Compound	Space group	Case	Functional	Remark	Result
aluminium nitride	-	Si_Al–Ca_Al center, charge +1, spin 1/2, about C1 symmetry, nucleus: N with 4 Al at 1.86 to 1.90 Å, 2.79 Å from the atom with the most spin	HSE06 hybrid DFT	-	¹⁴N HFC principal value Aii (lowest in magnitude) 0.47 MHz; principal component of A(¹⁴N) with the second-largest magnitude 0.49 MHz; ¹⁴N hyperfine A-tensor eigenvalue with the largest absolute value 10.0 MHz; core contribution to A_iso(¹⁴N) -3.02 MHz
MgO	Fm-3m	Ti on Mg's site next to interstitial H, charge 0, C3v symmetry, atom: the defect's H, with 1 Ti, 3 Mg and 3 O as neighbours	r2SCAN meta-GGA	-	highest single-atom vibrational wavenumber with all other atoms frozen 2034 cm⁻¹; middle principal Einstein frequency of the atom with the rest of the lattice held fixed 1543 cm⁻¹; ν̃_E (softest axis, all other atoms fixed) 1508 cm⁻¹
diamond-cubic Ge	Fd-3m	P on Ge's site next to a vacancy of Ge, in its lowest form at each charge	HSE06 hybrid DFT	-	lowest principal value of the defect elastic dipole, q = -2, Fermi energy at the valence-band maximum (expansion positive) -16.6 eV; middle of the three eigenvalues of the elastic dipole P, charge state q = -2, Fermi level pinned at the VBM, P > 0 for expansion -8.0 eV; highest principal component of the elastic dipole tensor, P_max (charge state -2, Fermi level at the valence band maximum, positive for expansion of the host) -3.4 eV
the reaction WCl6(g) + (CH3)3CNH2(g) → W(s) + CH3CCH(g) + HCN(g) + 6 HCl(g)	-	-	rev-vdW-DF2	this method missed its lab check, putting depositions too far uphill	reaction energy (electronic) 6.72 eV; thermodynamic driving force as ΔG of reaction at 200 °C, each gas at 1 bar 1.66 eV; thermodynamic driving force as ΔG of reaction at 300 °C, each gas at 1 bar 0.77 eV; thermodynamic driving force as ΔG of reaction at 400 °C, each gas at 1 bar -0.12 eV